(0001) surface of β-Si3N4 terminated by NH2 (6.0 nm⁻²) and NH (6.0 nm⁻²), etch step (*N)2(*NH)Si(SH) + HF(g) + H2O(g) → (*N)2(*NH)SiF + H2O(g) + H2S(g) (HF replacing SH, with H2O as the proton's relay), 1.50 nm² surface cell; HSE06-D3(BJ)//r²SCAN+rVV10 with a ωB97M-V cluster correction (remark: not checked against measurements; a lower adsorbed state, with the proton already passed, may exist); total adsorption energy of the two co-adsorbed reactants (negative for exothermic adsorption): -1.01 eV
vitreous Al2SiO5, one Ar atom, at the migration bottleneck of one glass model, inside a ring with 5 Al, 2 Si and 7 O members, centred 1.48 Å from the nearest atom before gas insertion, tightest contact 2.46 Å from guest Ar to host O; r²SCAN+rVV10 (remark: a learned potential made the glass; bonds of the glass change); hop length: 5.5 angstrom; largest net atomic displacement in the glass network on barrier crossing: 0.5 angstrom; migration energy Em for that individual jump from its shallower side, computed with coarser settings: 1.25 eV; barrier height of that single hop above the lower of its two minima, at coarser numerical settings: 2.02 eV
ethylenediamine-mediated aqueous Si–N bond hydrolysis in the Si(OH)3-NH2 cluster model of SiN_x, explicit solvation by 3 further H2O, 1 mol dm⁻³ etchant, by an associative mechanism; r²SCAN-D4/SMD//B3LYP-D4 (remark: this method missed its lab check; the change with temperature is unreliable; ωB97M-V's Si-N barriers are far below those from measured etch rates); log10 of the per-bond transition state theory rate in s⁻¹ at 80 °C in 1 M etchant: 7.0
aqueous oxidation of the Si-Si bond of SiHF-Si on an edge of a ten-atom cage cut from silicon and capped with H, as on a (100) face (a cluster model of silicon) by peracetic acid, stepwise oxidation mechanism, 3 additional explicit waters, etchant concentration 1 mol/L; LC-ωPBE-D3(BJ)/SMD//B3LYP-D4 (remark: this method missed its lab check; a structure keeps a stray imaginary mode); ΔG(isolated reactants → TS2) at 25 °C (Si-O formation, Si-Si and O-O cleavage and 2 H transfers in TS2): 86.8 kJ mol⁻¹
free-standing ZrO2 slab (parent phase: antipolar orthorhombic Pbca, orientation: (100), cation layers: 6), indexed with a = 10.1 Å, b = 5.3 Å, c = 5.1 Å, slab cell relaxed in plane, per-area values normalized to the as-cut area, no adsorbates; r²SCAN on r²SCAN+rVV10 geometries (remark: not checked against measurements); surface energy per unit area (mean of both faces): 1.85 J/m^2; energy measured from that of the bulk P21/c monoclinic structure: 556.2 meV per cation; total energy of the corresponding bulk phase relative to the bulk m-phase (P21/c): 39.8 meV per cation; abs. face-to-face vacuum-level offset: 0.00 eV
bare Cu(111) versus amorphous SiO2 with 4.1 OH per nm², initial uptake of tetrakis(dimethylamido)hafnium after the inhibitor pivalic acid (100 Pa; a layer with a one-molecule gap in each cell wherever it stays), precursor at 10 Pa; transition-state theory on r²SCAN+rVV10 (no better than guessing on published processes) (remark: this method missed its lab check on sticking probabilities; first steps on ideal surfaces, not a film's selectivity; one patch of a glass that a learned potential made; the slab has a lower form; this approach missed its lab check on selectivity; uptake on Cu(111) is rough; uptake on SiO2 is rough); log10 of the uptake rate ratio of Cu(111) to SiO2 at 250 °C: -3.2
gas-phase dissociation SrMe2 → SrMe + CH3; PBE0-D3(BJ)//ωB97X-D3(BJ) (remark: not checked against measurements); energy required to break the bond at T = 0 K: 1.88 eV
gas-phase reaction Al(CH2CHCH2)(N(CH3)2)2 → Al(N(CH3)2)2 + CH2CHCH2; ωB97M(2)//PBE0-D3(BJ) (remark: not checked against measurements); enthalpy of reaction at 298 K: 288.2 kJ mol⁻¹
Ru2Al3 in I4/mmm, antisite disorder, long-range order parameter 0.90, where 1 is ordered and 0 random; DFT (PBEsol); root-mean-square displacement of atoms from their ideal lattice positions: 0.11 angstrom; largest principal strain against the perfect crystal at equal volume (in any cell, uncertain by up to 2 points): 1.3 %
the gas-phase dissociation TaCl4(OtBu)⁻ → TaCl3(OtBu) + Cl⁻; ωB97M-V//ωB97X-D3(BJ) (remark: not checked against measurements); dissociation energy D_0: 2.45 eV
gaseous Re(OH)3, name: trihydroxorhenium; ωB97X-D3(BJ); Hirshfeld partial charge on rhenium: 0.38 e; net Hirshfeld charge per coordinated OH group: -0.12 e; integrated spin density on the Re atom (Hirshfeld partitioning): 1.76; spin population of each hydroxido ligand (Hirshfeld): 0.08
vacancy of S in free-standing monolayer PdS2 (pentagonal); hybrid DFT (HSE06) (remark: such values missed their lab check); (+/0) charge transition level above the VBM: -0.22 eV; (+/0) charge transition level below the CBM: 2.41 eV; defect level ε(+1/0) with respect to the vacuum level: -6.43 eV; (0/-) charge transition level above the VBM: 2.04 eV; (0/-) charge transition level below the CBM: 0.15 eV; defect level ε(0/-1) with respect to the vacuum level: -4.16 eV